Calculated properties

crystal; symmetry; functional; lowest optical phonon at the zone centre (negative if imaginary) [cm⁻¹]
CaAuInGa; C2/m, #12; PET-OMat-S (machine-learned potential); 56.80
Hf4ZrFe5; P4/mmm, #123; MACE-MPA-0 (machine-learned potential); 45.06
CaMg5As4; P-3m1, #164; PET-OMAD-S (machine-learned potential); 63.13
Rb2PdBr4Cl2; I4/mmm, #139; PBEsol; 22.92